formula	space group	functional	elastic shear modulus [GPa]	tensile modulus [GPa]	lateral contraction ratio ν	ρ [g cm⁻³]	bulk modulus of elasticity [GPa]	universal anisotropy index A^U	experiment
Ba6Ge2O	P21/c	r²SCAN	12.0	30.6	0.27	4.80	22.2	0.37	-
parafransoletite (Ca₃Be₂(HPO₄)₂(PO₄)₂·4H₂O)	-	r²SCAN	35.2	87.7	0.24	2.58	56.5	0.67	density 2.56 g/cm³ (parafransoletite, X-ray cell)